DFT results

Ga2Al2N3As (space group P1), Ge substituting for As (next to 1 Al and 3 Ga), 1 in 4; SOGGA (remark: doubtful: it includes the strain energy of another functional's geometry); energy of substitution: 0.5 eV
Se$_4$SnTa$_2$ (space group Imm2); DFT (PBEsol); formation energy from the elements: -0.7 eV/atom
AuIn$_2$SbSn$_2$ (space group R$\bar{3}$m), neutral indium vacancy (VIn), 24-atom simulation cell, with respect to the elemental phases; PET-OMat-S (machine-learned potential); formation energy: 0.3 eV
AgCu$_2$Ni$_2$ (space group Fmm2); DFT (r2SCAN); density of electronic states g(E) within roughly 0.4 eV on either side of the Fermi level: 0.675 states/eV per atom; spin polarisation of the electronic states near the Fermi level: -55.26 %; largest single-site spin moment (m$_{max}$): 0.741 μB
Bi$_6$CaSr (space group P4/mmm); AM05 (remark: doubtful); density of electronic states g(E) within roughly 0.4 eV on either side of the Fermi level: 0.539 states/eV per atom
TaIrCu3Ni (space group R3m); DFT (r2SCAN); volume: 12 Å^3/atom
Ga$_9$YZr$_2$ (space group P4/mmm), neutral gallium vacancy (VGa) (site 3 of 4), 24-atom simulation cell, with respect to the elemental phases; BEEF-vdW (remark: doubtful: it includes the strain energy of another functional's geometry); formation energy: 0.6 eV
MoS$_8$TaV$_2$ (space group Pmm2), iodine-for-sulfur substitution ($\mathrm{I_{S}}$) (site 4 of 4), on 1 of 16 sublattice sites; vdW-DF-cx; density of electronic states g(E) within roughly 0.4 eV on either side of the Fermi level: 0.562 states/eV per atom; net magnetic moment of the simulation cell (spin only): 0.004 μB; largest single-site spin moment (m$_{max}$): 0.002 μB
C$_2$Sc$_5$Y (space group C2/m); RPA@r2SCAN; formation energy from the elements: -0.3 eV/atom
SrMg2O3 (space group Immm), (100) surface, 6.7 Å film; HISS+SOC; calculated direct band gap: 4.329 eV
Cd$_2$Hg$_3$S$_2$Te$_3$ (space group R3m), (11$\bar{2}$0)-oriented surface, film 6.6 angstroms in thickness; DFT (r2SCAN); CBM depth below vacuum: 4.2 eV
Hg$_2$Se$_4$TeZn$_3$ (space group Cm), aluminum-for-mercury substitution (AlHg) (site 2 of 2), on 1 of 6 sublattice sites; DFT (PBEsol) (remark: doubtful); energy of substitution: -0.9 eV
AgZn4 (space group I4/m), (110) surface, 13.0 Å film; r2SCAN+D3(BJ)-ATM; workfunction: 4.3 eV
Lu$_2$O$_5$Zr (space group Cmcm), (001)-oriented surface, film 16.1 angstroms in thickness; mBEEF; CBM depth below vacuum: 1.4 eV
AlBaO$_8$P$_2$ (space group P$\bar{3}$m1), neutral phosphorus vacancy (VP), 36-atom simulation cell, with respect to the elemental phases; DFT (PBEsol) (remark: doubtful: the cell isn't fully relaxed); formation energy: 14.2 eV
Ga$_6$LaSc (space group P4/mmm), tin-for-gallium substitution (SnGa) (next to 8 Ga and 4 La), on 1 of 24 sublattice sites; r2SCAN-L; density of electronic states g(E) within roughly 0.4 eV on either side of the Fermi level: 0.434 states/eV per atom